Calculated properties

Task: estimate the r2SCAN+U shifted to the HSE06 gap result for monoclinic NiTeO4 in P2_1/c.
Answer: refractive index at long wavelengths 2.07, electronic permittivity 4.28, refractive index at 589 nm 2.14, birefringence at long wavelengths 0.114, birefringence at 589 nm 0.109 and onset of direct absorption at 1 per μm 3.27 eV

Task: estimate the r2SCAN+rVV10 result for rhombohedral TlPrIn2I6 in R3 (remark: 4f levels left out).
Answer: energy above hull 84 meV/atom, density 4.86 g/cm³ and formation energy with spin-orbit coupling -0.919 eV/atom